Relaxed structures from a DFT study of the recoil ejection of Cu from the surface of initially bare Cu(111), then modified (added H: 1.5 per nm²)

They can include metastable forms, forms that only their symmetry keeps from distorting, and reference structures, such as a clean host or a free molecule. Many lattices were held, and may come from another functional. Learned potentials proposed many of the starting structures, and made any amorphous part.

A slab (60 Cu and 1 H atoms), relaxed in r2SCAN with the first 24 atoms held:
61
Lattice="8.7209 0 0 -4.3605 7.5525 0 0 0 23.2" pbc="T T F"
Cu 2.907 0 2
Cu 7.267 0 2
Cu 0.727 1.259 2
Cu 5.087 1.259 2
Cu -1.454 2.518 2
Cu 2.907 2.518 2
Cu 0.727 3.776 2
Cu 5.087 3.776 2
Cu -1.454 5.035 2
Cu 2.907 5.035 2
Cu -3.634 6.294 2
Cu 0.727 6.294 2
Cu 1.454 0 4.056
Cu 5.814 0 4.056
Cu -0.727 1.259 4.056
Cu 3.634 1.259 4.056
Cu 1.453 2.518 4.056
Cu 5.814 2.518 4.056
Cu -0.727 3.776 4.056
Cu 3.634 3.776 4.056
Cu -2.907 5.035 4.056
Cu 1.453 5.035 4.056
Cu -0.727 6.294 4.056
Cu 3.634 6.294 4.056
Cu -0.001 0.003 6.107
Cu 2.178 1.261 6.109
Cu 6.541 1.259 6.121
Cu 0.002 2.516 6.129
Cu 4.361 2.517 6.124
Cu 2.181 3.777 6.121
Cu 6.538 3.773 6.108
Cu 0.003 5.035 6.107
Cu 4.359 5.031 6.108
Cu -2.18 6.293 6.103
Cu 2.179 6.294 6.129
Cu 0.003 7.551 6.109
Cu 2.908 0.002 8.158
Cu 7.272 0.004 8.192
Cu 0.733 1.249 8.211
Cu 5.087 1.258 8.191
Cu -1.453 2.522 8.194
Cu 2.906 2.517 8.191
Cu 0.728 3.782 8.192
Cu 5.095 3.789 8.205
Cu -1.451 5.036 8.156
Cu 2.911 5.037 8.194
Cu -3.634 6.296 8.156
Cu 0.715 6.294 8.211
Cu 3.637 1.264 10.229
Cu 7.992 1.255 10.243
Cu 1.452 2.514 10.237
Cu 5.814 2.514 10.237
Cu -0.722 3.764 10.229
Cu 3.631 3.774 10.237
Cu 1.451 5.031 10.243
Cu 3.621 6.292 10.229
Cu 1.451 7.55 10.236
Cu -2.905 5.038 10.256
Cu -0.733 6.29 10.275
Cu -2.907 7.545 10.275
H -2.181 6.292 11.22
